Calculated properties

## diamond cubic Si (space group Fd-3m), Re on Si's site, charge +1, spin 1, about Td symmetry, nucleus: Re with 4 Si at 2.41 Å, part of the defect and with the most spin
r2SCAN on HSE06 geometries results
net spin on the atom (in its Voronoi cell): 1.533 electrons